First-principles data

According to DFT-r2SCAN, Zr4InBi2 (space group I-42d) has an unscreened free-carrier plasma energy ħω_p of 2.18 eV, an energy of the lowest plasmon mode of 16.02 eV, a solar absorptance α_s (opaque) of 48 %, a daylight transmission at 10 nm thickness of 30 %, a hyperbolic bandwidth of 0.00 eV and an average interband ε₂ between 800 and 2500 nm of 33.
At the DFT-r2SCAN level, V₈N (space group P4₂/mnm, no. 136) shows an unscreened free-carrier plasma energy ħω_p of 3.81 eV, a lowest of the three principal unscreened plasma energies of 3.15 eV, an energy of the lowest plasmon mode of 12.52 eV, a solar absorptance α_s (opaque) of 39 %, a daylight transmission at 10 nm thickness of 19 % and a hyperbolic bandwidth of 0.00 eV.
At the DFT-r2SCAN level, BaMg₂PtSi (space group I4mm, no. 107) shows an unscreened free-carrier plasma energy ħω_p of 3.93 eV, a lowest of the three principal unscreened plasma energies of 2.91 eV, an energy of the lowest plasmon mode of 11.13 eV, a plasmonic figure of merit −ε′/ε″ at 633 nm of 0.09, a solar absorptance α_s (opaque) of 46 % and a daylight transmission at 10 nm thickness of 25 %.
According to DFT-r2SCAN, MgRhPtAl (space group F4̄3m, no. 216) has an unscreened free-carrier plasma energy ħω_p of 5.52 eV, an energy of the lowest plasmon mode of 18.58 eV, a plasmonic figure of merit −ε′/ε″ at 633 nm of 0.23, a solar absorptance α_s (opaque) of 41 %, a daylight transmission at 10 nm thickness of 33 % and an average interband ε₂ between 800 and 2500 nm of 24.
According to DFT-r2SCAN, CaNiIn (space group Pnma, no. 62) has an unscreened free-carrier plasma energy ħω_p of 3.93 eV, a lowest of the three principal unscreened plasma energies of 3.08 eV, an energy of the lowest plasmon mode of 4.81 eV, a photon-energy span of the clear window above the plasmon of 0.00 eV, a plasmonic figure of merit −ε′/ε″ at 633 nm of 0.30 and a solar absorptance α_s (opaque) of 37 %.
At the DFT-r2SCAN level, Ca8PtAg2 (space group C2/m) shows an unscreened free-carrier plasma energy ħω_p of 3.09 eV, a lowest of the three principal unscreened plasma energies of 2.98 eV, an energy of the lowest plasmon mode of 9.74 eV, a plasmonic figure of merit −ε′/ε″ at 633 nm of 1.1, a solar absorptance α_s (opaque) of 34 % and a daylight transmission at 10 nm thickness of 51 %.
According to DFT-r2SCAN, Zn₁₇In₂ (space group R3̄m, no. 166) has an unscreened free-carrier plasma energy ħω_p of 7.06 eV, a lowest of the three principal unscreened plasma energies of 6.53 eV, an energy of the lowest plasmon mode of 11.63 eV, a plasmonic figure of merit −ε′/ε″ at 633 nm of 1.6, a solar absorptance α_s (opaque) of 13 % and a daylight transmission at 10 nm thickness of 11 %.
At the DFT-r2SCAN level, La₂IrSi (space group Amm2, no. 38) shows an unscreened free-carrier plasma energy ħω_p of 3.01 eV, a lowest of the three principal unscreened plasma energies of 1.75 eV, an energy of the lowest plasmon mode of 13.09 eV, a solar absorptance α_s (opaque) of 44 %, a daylight transmission at 10 nm thickness of 25 % and a hyperbolic bandwidth of 0.00 eV.